Computed values

Formula	Space group	Theory	Calculated density [g/cc]	ΔE vs. competing phases [meV per atom]	measured
tungsten(V) chloride	C2/c	r2SCAN+U+rVV10	4.03	50	WCl5 (C2/m): density 3.88 g/cm³ (298 K)